Relaxed structures from a DFT study of a neutral Si atom on As's site in clean GaAs(001)-β2(2×4)

They can include metastable forms and reference structures, such as a clean host or a free molecule. Learned potentials proposed many of the starting structures, and made any amorphous part.

A slab (As87Ga76H24Si, net moment 1 μB), relaxed in r2SCAN+rVV10 with the first 56 atoms held:
188
Lattice="15.9741 0 0 0 15.9741 0 0 0 27.5" pbc="T T F"
H 0.833 0 6
H 3.16 0 6
H 7.154 0 6
H 8.82 0 6
H 11.147 0 6
H 15.141 0 6
H 3.16 3.994 6
H 4.827 3.994 6
H 7.154 3.994 6
H 11.147 3.994 6
H 12.814 3.994 6
H 15.141 3.994 6
H 0.833 7.987 6
H 3.16 7.987 6
H 7.154 7.987 6
H 8.82 7.987 6
H 11.147 7.987 6
H 15.141 7.987 6
H 3.16 11.981 6
H 4.827 11.981 6
H 7.154 11.981 6
H 11.147 11.981 6
H 12.814 11.981 6
H 15.141 11.981 6
As 1.997 0 6.994
As 5.99 0 6.994
As 9.984 0 6.994
As 13.977 0 6.994
As 1.997 3.994 6.994
As 5.99 3.994 6.994
As 9.984 3.994 6.994
As 13.977 3.994 6.994
As 1.997 7.987 6.994
As 5.99 7.987 6.994
As 9.984 7.987 6.994
As 13.977 7.987 6.994
As 1.997 11.981 6.994
As 5.99 11.981 6.994
As 9.984 11.981 6.994
As 13.977 11.981 6.994
Ga 1.997 1.997 8.406
Ga 5.99 1.997 8.406
Ga 9.984 1.997 8.406
Ga 13.977 1.997 8.406
Ga 1.997 5.99 8.406
Ga 5.99 5.99 8.406
Ga 9.984 5.99 8.406
Ga 13.977 5.99 8.406
Ga 1.997 9.984 8.406
Ga 5.99 9.984 8.406
Ga 9.984 9.984 8.406
Ga 13.977 9.984 8.406
Ga 1.997 13.977 8.406
Ga 5.99 13.977 8.406
Ga 9.984 13.977 8.406
Ga 13.977 13.977 8.406
As 0.019 2.017 9.819
As 4.006 1.962 9.824
As 8.012 2.023 9.826
As 12.002 1.954 9.817
As 0.02 5.971 9.81
As 4.015 6.026 9.806
As 8.004 5.966 9.807
As 12 6.031 9.809
As 4.006 9.948 9.824
As 12.002 9.943 9.818
As 0.019 10.001 9.82
As 8.013 10.002 9.826
As 0.019 13.956 9.809
As 4.014 14.016 9.805
As 8.003 13.953 9.806
As 11.998 14.021 9.809
Ga 0.083 3.999 11.24
Ga 4.034 4.006 11.195
Ga 12.022 3.996 11.178
Ga 0.039 7.98 11.234
Ga 8.04 7.971 11.233
Ga 0.083 11.985 11.238
Ga 4.031 11.995 11.19
Ga 8.086 11.991 11.246
Ga 12.025 11.987 11.177
Ga 0.039 15.967 11.23
Ga 8.04 15.961 11.22
Ga 8.085 4.007 11.259
Ga 4.081 7.974 11.277
Ga 12.068 7.982 11.286
Ga 4.08 15.962 11.277
Ga 12.073 15.97 11.286
As 2.063 4.03 12.636
As 6.04 4.007 12.591
As 10.085 4.037 12.636
As 14.028 4.013 12.585
As 2.062 12.012 12.635
As 6.045 11.976 12.586
As 10.078 12.008 12.637
As 14.028 11.997 12.586
As 6.072 0.002 12.673
As 10.046 7.938 12.657
As 2.052 7.951 12.652
As 6.066 7.967 12.675
As 14.055 7.966 12.696
As 2.05 15.944 12.651
As 10.039 15.946 12.654
As 14.056 15.958 12.698
Ga 2.088 2.017 13.994
Ga 6.065 2.04 14.041
Ga 10.006 2.024 13.993
Ga 14.032 2.048 14.027
Ga 2.088 9.998 13.992
Ga 6.061 10.003 14.035
Ga 10.008 9.987 13.99
Ga 14.032 10.028 14.024
Ga 6.053 13.941 14.033
Ga 14.036 5.938 14.103
Ga 1.995 5.972 14.142
Ga 6.119 5.951 14.09
Ga 14.035 13.926 14.094
Ga 1.991 13.959 14.129
Ga 10.107 13.958 14.128
Ga 10.044 5.964 14.183
As 0.105 2.048 15.364
As 11.992 2.041 15.369
As 4.06 2.052 15.431
As 4.06 5.933 15.435
As 0.105 10.032 15.362
As 4.059 10.026 15.429
As 8.049 10.037 15.445
As 11.992 10.014 15.368
As 4.052 13.922 15.445
As 8.048 13.916 15.447
As 8.05 2.068 15.452
Si 8.054 5.927 15.467
As 12.109 5.956 15.592
As 15.967 5.953 15.602
As 12.107 13.946 15.6
As 15.965 13.942 15.598
Ga 4.042 0.005 16.737
Ga 8.06 0.006 16.727
Ga 8.067 7.944 16.702
Ga 4.051 7.977 16.744
Ga 12.274 0.122 16.828
Ga 15.796 0.123 16.818
Ga 12.274 8.093 16.832
Ga 15.8 8.108 16.82
Ga 8.001 4.054 16.946
Ga 4.106 11.968 16.949
Ga 12.189 3.879 16.982
Ga 15.884 3.871 16.987
Ga 4.118 3.997 16.96
Ga 12.188 11.852 16.972
Ga 15.881 11.857 16.977
Ga 7.995 11.973 16.957
As 1.952 0.013 18.083
As 6.05 0.006 18.073
As 10.141 0.017 18.087
As 1.956 7.996 18.083
As 6.061 8 18.074
As 10.15 8.005 18.096
As 14.04 0.704 18.425
As 2.07 3.977 18.391
As 10.043 3.974 18.409
As 14.043 8.699 18.421
As 2.065 11.962 18.384
As 10.034 11.965 18.392
As 14.037 3.229 18.487
As 6.057 3.974 18.511
As 14.035 11.222 18.483
As 6.045 11.966 18.498
Ga 2.642 6.127 19.441
Ga 9.456 6.129 19.435
Ga 2.642 14.111 19.429
Ga 9.449 14.116 19.432
Ga 2.661 1.851 19.469
Ga 9.436 1.861 19.471
Ga 2.654 9.836 19.467
Ga 9.435 9.835 19.466
Ga 6.035 1.779 19.747
Ga 6.04 6.199 19.714
Ga 6.028 9.761 19.748
Ga 6.042 14.181 19.713
As 4.094 6.722 21.236
As 7.987 6.718 21.225
As 7.975 9.226 21.249
As 4.093 14.692 21.228
As 7.988 14.699 21.225
As 4.096 1.224 21.26
As 7.98 1.233 21.251
As 4.086 9.229 21.266

A slab (As87Ga76H24Si, net moment 1 μB), relaxed in r2SCAN+rVV10 with the first 56 atoms held:
188
Lattice="15.9741 0 0 0 15.9741 0 0 0 27.5" pbc="T T F"
H 0.833 0 6
H 3.16 0 6
H 7.154 0 6
H 8.82 0 6
H 11.147 0 6
H 15.141 0 6
H 3.16 3.994 6
H 4.827 3.994 6
H 7.154 3.994 6
H 11.147 3.994 6
H 12.814 3.994 6
H 15.141 3.994 6
H 0.833 7.987 6
H 3.16 7.987 6
H 7.154 7.987 6
H 8.82 7.987 6
H 11.147 7.987 6
H 15.141 7.987 6
H 3.16 11.981 6
H 4.827 11.981 6
H 7.154 11.981 6
H 11.147 11.981 6
H 12.814 11.981 6
H 15.141 11.981 6
As 1.997 0 6.994
As 5.99 0 6.994
As 9.984 0 6.994
As 13.977 0 6.994
As 1.997 3.994 6.994
As 5.99 3.994 6.994
As 9.984 3.994 6.994
As 13.977 3.994 6.994
As 1.997 7.987 6.994
As 5.99 7.987 6.994
As 9.984 7.987 6.994
As 13.977 7.987 6.994
As 1.997 11.981 6.994
As 5.99 11.981 6.994
As 9.984 11.981 6.994
As 13.977 11.981 6.994
Ga 1.997 1.997 8.406
Ga 5.99 1.997 8.406
Ga 9.984 1.997 8.406
Ga 13.977 1.997 8.406
Ga 1.997 5.99 8.406
Ga 5.99 5.99 8.406
Ga 9.984 5.99 8.406
Ga 13.977 5.99 8.406
Ga 1.997 9.984 8.406
Ga 5.99 9.984 8.406
Ga 9.984 9.984 8.406
Ga 13.977 9.984 8.406
Ga 1.997 13.977 8.406
Ga 5.99 13.977 8.406
Ga 9.984 13.977 8.406
Ga 13.977 13.977 8.406
As 0.018 2.017 9.819
As 4.006 1.959 9.826
As 8.012 2.019 9.825
As 12 1.956 9.82
As 0.019 5.972 9.808
As 4.013 6.028 9.803
As 8.003 5.97 9.805
As 12 6.035 9.807
As 4.007 9.95 9.826
As 12.002 9.945 9.819
As 0.02 10.002 9.82
As 8.013 10.006 9.829
As 8.003 13.95 9.806
As 0.02 13.959 9.809
As 4.014 14.014 9.804
As 12.001 14.022 9.807
Ga 0.082 4.001 11.238
Ga 4.03 4.009 11.19
Ga 8.085 4.01 11.246
Ga 12.024 4.003 11.176
Ga 0.039 7.98 11.233
Ga 8.041 7.972 11.234
Ga 0.083 11.987 11.239
Ga 4.035 11.997 11.194
Ga 12.024 11.991 11.178
Ga 0.039 15.969 11.231
Ga 8.038 15.958 11.22
Ga 4.082 7.971 11.277
Ga 12.069 7.981 11.286
Ga 8.085 11.991 11.261
Ga 4.08 15.959 11.278
Ga 12.073 15.969 11.285
As 2.061 4.029 12.634
As 6.044 3.997 12.586
As 10.077 4.03 12.636
As 14.027 4.015 12.585
As 2.064 12.013 12.634
As 6.04 11.966 12.593
As 10.089 12.001 12.636
As 14.029 11.999 12.585
As 2.052 7.957 12.65
As 6.066 7.999 12.676
As 10.048 7.973 12.657
As 14.056 7.973 12.696
As 2.05 15.94 12.652
As 10.038 15.939 12.653
As 6.071 15.965 12.674
As 14.056 15.955 12.698
Ga 2.083 2.014 13.99
Ga 6.051 2.029 14.034
Ga 10.012 2.013 13.989
Ga 14.032 2.047 14.022
Ga 6.061 5.965 14.035
Ga 2.086 10.001 13.998
Ga 9.949 10.005 14.044
Ga 14.034 10.034 14.03
Ga 6.067 13.929 14.041
Ga 14.032 5.944 14.096
Ga 1.994 5.975 14.132
Ga 10.099 5.984 14.127
Ga 6.111 10.016 14.091
Ga 10.099 13.947 14.129
Ga 14.034 13.924 14.098
Ga 1.995 13.956 14.133
As 0.102 2.048 15.363
As 4.053 2.047 15.43
As 11.992 2.036 15.366
As 8.043 2.054 15.431
As 4.056 5.942 15.445
As 0.105 10.037 15.363
As 4.057 10.036 15.42
Si 8.05 10.042 15.448
As 11.992 10.026 15.352
As 4.057 13.917 15.447
As 8.05 5.932 15.462
As 8.054 13.903 15.468
As 12.104 5.966 15.599
As 15.965 5.958 15.598
As 12.105 13.943 15.601
As 15.966 13.942 15.601
Ga 4.048 8 16.744
Ga 8.064 8.035 16.699
Ga 4.04 15.972 16.737
Ga 8.059 15.971 16.726
Ga 12.273 0.116 16.827
Ga 15.794 0.124 16.818
Ga 12.27 8.118 16.828
Ga 15.798 8.114 16.819
Ga 4.104 3.993 16.95
Ga 8.001 11.907 16.941
Ga 12.187 3.874 16.972
Ga 15.878 3.875 16.979
Ga 7.994 3.989 16.957
Ga 12.188 11.847 16.977
Ga 15.884 11.858 16.985
Ga 4.117 11.965 16.96
As 1.951 0.014 18.083
As 10.141 0.01 18.086
As 1.954 8.002 18.084
As 6.059 7.975 18.073
As 10.148 7.997 18.093
As 6.05 15.97 18.072
As 14.037 0.71 18.424
As 2.063 3.983 18.385
As 10.033 3.983 18.391
As 14.042 8.699 18.422
As 2.069 11.968 18.391
As 10.043 11.973 18.406
As 14.031 3.235 18.484
As 6.044 3.986 18.498
As 14.038 11.223 18.488
As 6.058 11.976 18.508
Ga 2.635 6.132 19.439
Ga 9.453 6.136 19.435
Ga 2.642 14.117 19.439
Ga 9.454 14.107 19.439
Ga 2.659 1.857 19.46
Ga 9.43 1.854 19.46
Ga 2.659 9.841 19.471
Ga 9.438 9.841 19.464
Ga 6.041 1.777 19.729
Ga 6.029 6.199 19.73
Ga 6.037 9.76 19.73
Ga 6.035 14.179 19.728
As 7.979 1.243 21.247
As 4.079 6.714 21.243
As 7.985 6.717 21.225
As 7.978 9.225 21.246
As 4.089 14.718 21.235
As 7.988 14.71 21.226
As 4.101 1.25 21.251
As 4.1 9.221 21.259

A slab (As87Ga76H24Si, net moment 1 μB), relaxed in r2SCAN+rVV10 with the first 56 atoms held:
188
Lattice="15.9741 0 0 0 15.9741 0 0 0 27.5" pbc="T T F"
H 0.833 0 6
H 3.16 0 6
H 7.154 0 6
H 8.82 0 6
H 11.147 0 6
H 15.141 0 6
H 3.16 3.994 6
H 4.827 3.994 6
H 7.154 3.994 6
H 11.147 3.994 6
H 12.814 3.994 6
H 15.141 3.994 6
H 0.833 7.987 6
H 3.16 7.987 6
H 7.154 7.987 6
H 8.82 7.987 6
H 11.147 7.987 6
H 15.141 7.987 6
H 3.16 11.981 6
H 4.827 11.981 6
H 7.154 11.981 6
H 11.147 11.981 6
H 12.814 11.981 6
H 15.141 11.981 6
As 1.997 0 6.994
As 5.99 0 6.994
As 9.984 0 6.994
As 13.977 0 6.994
As 1.997 3.994 6.994
As 5.99 3.994 6.994
As 9.984 3.994 6.994
As 13.977 3.994 6.994
As 1.997 7.987 6.994
As 5.99 7.987 6.994
As 9.984 7.987 6.994
As 13.977 7.987 6.994
As 1.997 11.981 6.994
As 5.99 11.981 6.994
As 9.984 11.981 6.994
As 13.977 11.981 6.994
Ga 1.997 1.997 8.406
Ga 5.99 1.997 8.406
Ga 9.984 1.997 8.406
Ga 13.977 1.997 8.406
Ga 1.997 5.99 8.406
Ga 5.99 5.99 8.406
Ga 9.984 5.99 8.406
Ga 13.977 5.99 8.406
Ga 1.997 9.984 8.406
Ga 5.99 9.984 8.406
Ga 9.984 9.984 8.406
Ga 13.977 9.984 8.406
Ga 1.997 13.977 8.406
Ga 5.99 13.977 8.406
Ga 9.984 13.977 8.406
Ga 13.977 13.977 8.406
As 0.02 2.018 9.816
As 4.008 1.96 9.825
As 8.012 2.022 9.826
As 11.999 1.957 9.82
As 0.021 5.97 9.809
As 4.016 6.028 9.807
As 8.003 5.965 9.807
As 11.999 6.033 9.812
As 4.008 9.945 9.826
As 12 9.938 9.821
As 0.02 10.003 9.818
As 8.013 10.005 9.827
As 0.019 13.955 9.811
As 4.014 14.019 9.805
As 8.004 13.953 9.807
As 11.999 14.019 9.81
Ga 0.084 3.997 11.237
Ga 4.031 4.007 11.192
Ga 12.031 4 11.188
Ga 0.034 7.982 11.229
Ga 8.051 7.971 11.224
Ga 0.084 11.984 11.238
Ga 4.032 11.996 11.185
Ga 8.091 11.991 11.248
Ga 12.029 11.984 11.175
Ga 0.038 15.97 11.226
Ga 8.045 15.962 11.22
Ga 8.096 4.007 11.252
Ga 4.08 7.972 11.279
Ga 12.078 7.978 11.297
Ga 4.084 15.963 11.278
Ga 12.079 15.971 11.283
As 2.063 4.031 12.636
As 6.049 3.994 12.586
As 10.081 4.045 12.647
As 14.04 4.022 12.585
As 2.066 12.012 12.632
As 6.047 11.98 12.585
As 10.082 12.007 12.638
As 14.029 11.994 12.588
As 2.051 15.945 12.647
As 6.076 -0.001 12.674
As 10.04 7.936 12.663
As 2.05 7.951 12.651
As 6.077 7.981 12.673
As 14.066 7.954 12.703
As 10.044 15.947 12.654
As 14.058 15.959 12.698
Ga 2.083 2.017 13.991
Ga 6.061 2.032 14.042
Ga 10.036 2.025 13.992
Ga 14.026 2.056 14.021
Ga 6.056 5.953 14.043
Ga 2.085 9.998 13.987
Ga 6.058 10.014 14.038
Ga 10.03 9.987 13.99
Ga 14.026 10.018 14.021
Ga 6.059 13.941 14.038
Ga 13.975 5.931 14.135
Ga 1.988 5.972 14.141
Ga 14.036 13.926 14.091
Ga 1.996 13.96 14.121
Ga 10.116 13.959 14.125
Ga 10.172 5.971 14.195
As 0.102 2.049 15.36
As 4.057 2.049 15.43
As 12.002 2.047 15.389
As 8.059 2.061 15.434
As 4.055 5.934 15.447
As 8.055 5.925 15.441
As 0.105 10.035 15.359
As 4.056 10.032 15.429
As 8.055 10.037 15.432
As 11.997 10.015 15.386
As 4.055 13.923 15.444
As 8.057 13.915 15.45
Si 12.127 5.954 15.627
As 15.963 5.952 15.593
As 15.972 13.944 15.589
As 12.108 13.951 15.599
Ga 4.045 0.003 16.738
Ga 8.071 0.006 16.734
Ga 4.04 7.987 16.74
Ga 8.064 7.98 16.736
Ga 12.281 0.118 16.827
Ga 15.801 0.121 16.808
Ga 12.271 8.043 16.788
Ga 15.797 8.106 16.813
Ga 12.204 3.938 16.95
Ga 4.109 11.973 16.949
Ga 15.874 3.874 16.983
Ga 4.107 3.988 16.956
Ga 8.006 3.996 16.968
Ga 12.188 11.864 16.97
Ga 15.893 11.866 16.967
Ga 8.005 11.971 16.961
As 1.955 0.014 18.082
As 6.056 0.003 18.07
As 10.148 0.023 18.098
As 1.951 8.001 18.085
As 6.05 7.99 18.074
As 10.144 8.011 18.093
As 14.05 0.68 18.422
As 2.065 3.978 18.39
As 10.042 3.977 18.407
As 14.022 8.747 18.382
As 2.07 11.968 18.386
As 10.037 11.966 18.404
As 14.023 3.193 18.466
As 6.049 3.982 18.503
As 14.045 11.251 18.471
As 6.05 11.968 18.496
Ga 2.643 6.127 19.433
Ga 9.438 6.132 19.43
Ga 2.648 14.117 19.431
Ga 9.449 14.12 19.436
Ga 2.664 1.853 19.465
Ga 9.417 1.864 19.477
Ga 2.663 9.841 19.463
Ga 9.415 9.838 19.473
Ga 6.047 1.775 19.74
Ga 6.045 6.198 19.723
Ga 6.043 9.763 19.74
Ga 6.049 14.182 19.716
As 4.094 6.72 21.23
As 7.987 6.721 21.235
As 4.101 14.702 21.228
As 7.99 14.696 21.233
As 4.107 1.234 21.254
As 7.977 1.227 21.265
As 4.102 9.229 21.256
As 7.972 9.229 21.268

A slab (As87Ga76H24Si, net moment 1 μB), relaxed in r2SCAN+rVV10 with the first 56 atoms held:
188
Lattice="15.9741 0 0 0 15.9741 0 0 0 27.5" pbc="T T F"
H 0.833 0 6
H 3.16 0 6
H 7.154 0 6
H 8.82 0 6
H 11.147 0 6
H 15.141 0 6
H 3.16 3.994 6
H 4.827 3.994 6
H 7.154 3.994 6
H 11.147 3.994 6
H 12.814 3.994 6
H 15.141 3.994 6
H 0.833 7.987 6
H 3.16 7.987 6
H 7.154 7.987 6
H 8.82 7.987 6
H 11.147 7.987 6
H 15.141 7.987 6
H 3.16 11.981 6
H 4.827 11.981 6
H 7.154 11.981 6
H 11.147 11.981 6
H 12.814 11.981 6
H 15.141 11.981 6
As 1.997 0 6.994
As 5.99 0 6.994
As 9.984 0 6.994
As 13.977 0 6.994
As 1.997 3.994 6.994
As 5.99 3.994 6.994
As 9.984 3.994 6.994
As 13.977 3.994 6.994
As 1.997 7.987 6.994
As 5.99 7.987 6.994
As 9.984 7.987 6.994
As 13.977 7.987 6.994
As 1.997 11.981 6.994
As 5.99 11.981 6.994
As 9.984 11.981 6.994
As 13.977 11.981 6.994
Ga 1.997 1.997 8.406
Ga 5.99 1.997 8.406
Ga 9.984 1.997 8.406
Ga 13.977 1.997 8.406
Ga 1.997 5.99 8.406
Ga 5.99 5.99 8.406
Ga 9.984 5.99 8.406
Ga 13.977 5.99 8.406
Ga 1.997 9.984 8.406
Ga 5.99 9.984 8.406
Ga 9.984 9.984 8.406
Ga 13.977 9.984 8.406
Ga 1.997 13.977 8.406
Ga 5.99 13.977 8.406
Ga 9.984 13.977 8.406
Ga 13.977 13.977 8.406
As 0.018 2.022 9.823
As 4.008 1.957 9.828
As 8.011 2.02 9.827
As 12.001 1.952 9.823
As 0.02 5.966 9.81
As 4.015 6.033 9.807
As 8.001 5.957 9.804
As 11.999 6.039 9.812
As 4.008 9.946 9.828
As 12.001 9.941 9.825
As 0.02 10.011 9.822
As 8.013 10.011 9.829
As 8.006 13.943 9.811
As 0.021 13.956 9.81
As 4.016 14.023 9.806
As 12 14.02 9.815
Ga 0.092 4.002 11.24
Ga 4.034 4.01 11.183
Ga 8.094 4.004 11.246
Ga 12.034 4.002 11.17
Ga 0.044 7.982 11.221
Ga 8.048 7.968 11.209
Ga 0.099 11.991 11.24
Ga 4.046 12 11.18
Ga 12.04 11.986 11.187
Ga 0.043 15.969 11.224
Ga 8.05 15.955 11.215
Ga 4.093 7.974 11.277
Ga 12.089 7.983 11.293
Ga 8.114 11.988 11.261
Ga 4.091 15.962 11.28
Ga 12.088 15.967 11.287
As 2.071 4.029 12.639
As 6.048 3.993 12.587
As 10.085 4.015 12.636
As 14.033 4.018 12.591
As 2.06 7.96 12.647
As 10.039 7.954 12.647
As 2.083 12.026 12.631
As 6.059 11.98 12.588
As 14.05 11.995 12.592
As 6.085 7.986 12.677
As 14.075 7.989 12.704
As 10.1 11.991 12.663
As 2.057 15.947 12.652
As 10.048 15.932 12.656
As 6.084 15.97 12.68
As 14.066 15.956 12.707
Ga 2.092 2.017 13.992
Ga 6.061 2.03 14.039
Ga 10.025 2.005 13.99
Ga 14.042 2.049 14.022
Ga 6.059 5.956 14.036
Ga 2.123 10.011 13.976
Ga 6.074 10.018 14.042
Ga 10.094 9.963 14.044
Ga 6.072 13.938 14.041
Ga 2.002 5.978 14.122
Ga 10.108 5.966 14.11
Ga 14.038 5.959 14.085
Ga 14.012 10.041 14.065
Ga 14.039 13.921 14.101
Ga 2.006 13.966 14.128
Ga 10.138 13.951 14.139
As 0.142 10.064 15.331
As 4.063 2.049 15.437
As 12.001 2.032 15.373
As 0.112 2.056 15.37
As 8.057 2.053 15.44
As 4.076 10.039 15.437
As 8.07 10.045 15.43
Si 12.034 10.061 15.381
As 4.057 5.941 15.452
As 8.057 5.929 15.453
As 4.067 13.928 15.452
As 8.071 13.911 15.459
As 12.104 5.937 15.598
As 15.971 5.955 15.596
As 0.005 13.955 15.602
As 12.124 13.952 15.633
Ga 4.053 0.005 16.746
Ga 8.075 -0.001 16.741
Ga 4.046 7.995 16.742
Ga 8.044 7.996 16.729
Ga 12.121 8.101 16.749
Ga 12.293 0.125 16.835
Ga 15.801 0.132 16.823
Ga 15.886 8.129 16.764
Ga 12.198 3.859 16.979
Ga 15.883 3.878 16.986
Ga 4.111 3.991 16.954
Ga 8.003 3.988 16.963
Ga 12.161 11.828 16.97
Ga 15.935 11.869 16.966
Ga 4.129 11.981 16.955
Ga 8.019 11.968 16.97
As 1.961 0.022 18.092
As 6.064 0.006 18.082
As 10.155 0.013 18.105
As 1.967 8.011 18.113
As 6.048 7.991 18.086
As 10.103 7.995 18.125
As 14.008 8.8 18.202
As 14.052 0.717 18.439
As 2.072 3.982 18.396
As 10.04 3.978 18.406
As 2.093 11.981 18.398
As 10.045 11.984 18.435
As 14.041 3.241 18.498
As 6.053 3.986 18.504
As 14.074 11.245 18.467
As 6.066 11.977 18.511
Ga 2.65 6.122 19.447
Ga 2.66 14.131 19.445
Ga 2.674 1.858 19.474
Ga 9.436 1.853 19.477
Ga 9.43 6.108 19.461
Ga 2.678 9.861 19.48
Ga 9.424 9.861 19.491
Ga 9.448 14.129 19.471
Ga 6.056 1.783 19.745
Ga 6.048 6.196 19.729
Ga 6.054 9.77 19.746
Ga 6.059 14.192 19.734
As 4.101 6.721 21.241
As 4.11 14.714 21.244
As 4.118 1.247 21.265
As 7.989 1.258 21.271
As 7.983 6.715 21.256
As 4.116 9.23 21.267
As 7.982 9.225 21.277
As 7.992 14.726 21.261

A slab (As87Ga76H24Si, net moment 1 μB), relaxed in r2SCAN+rVV10 with the first 56 atoms held:
188
Lattice="15.9741 0 0 0 15.9741 0 0 0 27.5" pbc="T T F"
H 0.833 0 6
H 3.16 0 6
H 7.154 0 6
H 8.82 0 6
H 11.147 0 6
H 15.141 0 6
H 3.16 3.994 6
H 4.827 3.994 6
H 7.154 3.994 6
H 11.147 3.994 6
H 12.814 3.994 6
H 15.141 3.994 6
H 0.833 7.987 6
H 3.16 7.987 6
H 7.154 7.987 6
H 8.82 7.987 6
H 11.147 7.987 6
H 15.141 7.987 6
H 3.16 11.981 6
H 4.827 11.981 6
H 7.154 11.981 6
H 11.147 11.981 6
H 12.814 11.981 6
H 15.141 11.981 6
As 1.997 0 6.994
As 5.99 0 6.994
As 9.984 0 6.994
As 13.977 0 6.994
As 1.997 3.994 6.994
As 5.99 3.994 6.994
As 9.984 3.994 6.994
As 13.977 3.994 6.994
As 1.997 7.987 6.994
As 5.99 7.987 6.994
As 9.984 7.987 6.994
As 13.977 7.987 6.994
As 1.997 11.981 6.994
As 5.99 11.981 6.994
As 9.984 11.981 6.994
As 13.977 11.981 6.994
Ga 1.997 1.997 8.406
Ga 5.99 1.997 8.406
Ga 9.984 1.997 8.406
Ga 13.977 1.997 8.406
Ga 1.997 5.99 8.406
Ga 5.99 5.99 8.406
Ga 9.984 5.99 8.406
Ga 13.977 5.99 8.406
Ga 1.997 9.984 8.406
Ga 5.99 9.984 8.406
Ga 9.984 9.984 8.406
Ga 13.977 9.984 8.406
Ga 1.997 13.977 8.406
Ga 5.99 13.977 8.406
Ga 9.984 13.977 8.406
Ga 13.977 13.977 8.406
As 0.018 2.018 9.824
As 4.007 1.956 9.829
As 8.013 2.029 9.829
As 12.001 1.953 9.823
As 0.02 5.961 9.811
As 4.016 6.029 9.806
As 8.006 5.966 9.811
As 11.999 6.04 9.815
As 4.009 9.942 9.828
As 12.001 9.939 9.825
As 0.02 10.004 9.822
As 8.014 10.011 9.83
As 8.002 13.949 9.805
As 0.021 13.95 9.81
As 4.016 14.019 9.807
As 11.999 14.021 9.812
Ga 0.094 3.996 11.242
Ga 4.038 4.006 11.185
Ga 12.035 4.002 11.174
Ga 0.046 7.975 11.223
Ga 8.064 7.976 11.224
Ga 0.099 11.984 11.237
Ga 4.041 11.995 11.182
Ga 8.102 11.997 11.248
Ga 12.036 11.987 11.18
Ga 0.041 15.962 11.223
Ga 8.043 15.961 11.208
Ga 8.104 4.011 11.252
Ga 4.101 7.969 11.275
Ga 12.092 7.983 11.299
Ga 4.09 15.959 11.278
Ga 12.087 15.966 11.284
As 2.073 4.021 12.642
As 6.055 3.993 12.588
As 10.093 4.033 12.648
As 14.035 4.012 12.593
As 2.067 7.943 12.643
As 2.079 12.008 12.636
As 6.055 11.977 12.587
As 10.084 12.011 12.639
As 14.047 11.983 12.584
As 10.041 15.95 12.648
As 6.091 7.983 12.679
As 10.057 7.976 12.675
As 14.079 7.977 12.709
As 2.055 15.939 12.65
As 14.063 15.947 12.709
As 6.081 15.969 12.679
Ga 2.092 2.007 13.992
Ga 6.062 2.029 14.038
Ga 10.025 2.016 13.991
Ga 14.041 2.041 14.023
Ga 6.073 5.952 14.04
Ga 2.126 9.986 13.975
Ga 6.078 10.015 14.043
Ga 10.098 10.029 14.045
Ga 6.062 13.936 14.037
Ga 14.039 5.944 14.098
Ga 2.008 5.967 14.128
Ga 10.137 5.98 14.139
Ga 14.01 10.038 14.062
Ga 14.034 13.902 14.09
Ga 2.005 13.955 14.121
Ga 10.11 13.964 14.112
As 0.143 10.009 15.328
As 0.111 2.04 15.37
As 4.063 2.043 15.437
As 12.001 2.027 15.375
As 8.057 2.056 15.441
As 4.079 10.027 15.436
As 8.072 10.042 15.433
Si 12.039 9.98 15.386
As 4.069 5.93 15.45
As 8.071 5.928 15.46
As 4.06 13.919 15.453
As 8.059 13.91 15.457
As 0.005 5.939 15.601
As 12.126 5.945 15.633
As -0.001 13.943 15.595
As 12.102 13.958 15.607
Ga 8.066 -0.001 16.736
Ga 4.069 7.981 16.742
Ga 8.084 7.993 16.741
Ga 4.05 15.972 16.744
Ga 12.283 0.121 16.838
Ga 15.797 0.118 16.823
Ga 12.259 8.117 16.817
Ga 15.852 8.1 16.8
Ga 0.037 11.845 16.926
Ga 11.982 11.844 16.902
Ga 12.208 3.855 16.98
Ga 15.884 3.862 16.986
Ga 4.115 3.984 16.956
Ga 8.012 3.988 16.971
Ga 4.121 11.968 16.952
Ga 7.982 11.963 16.963
As 1.957 0.014 18.089
As 6.058 0 18.083
As 10.146 0.011 18.102
As 1.983 7.984 18.092
As 6.072 7.982 18.085
As 10.158 7.97 18.124
As 14.01 11.113 18.197
As 14.048 0.694 18.44
As 2.075 3.973 18.397
As 10.047 3.973 18.416
As 14.082 8.672 18.409
As 2.094 11.957 18.417
As 9.991 11.965 18.449
As 14.045 3.218 18.5
As 6.057 3.98 18.507
As 6.047 11.966 18.518
Ga 2.661 6.113 19.448
Ga 2.651 14.127 19.443
Ga 2.671 1.85 19.473
Ga 9.433 1.852 19.481
Ga 9.442 6.11 19.474
Ga 2.679 9.818 19.477
Ga 9.426 9.806 19.489
Ga 9.434 14.134 19.464
Ga 6.052 1.776 19.747
Ga 6.055 6.189 19.733
Ga 6.051 14.183 19.732
Ga 6.054 9.754 19.751
As 4.109 6.708 21.246
As 4.104 14.702 21.243
As 4.112 1.235 21.265
As 7.984 1.246 21.273
As 7.984 6.705 21.268
As 4.117 9.215 21.273
As 7.981 9.213 21.285
As 7.983 14.715 21.262
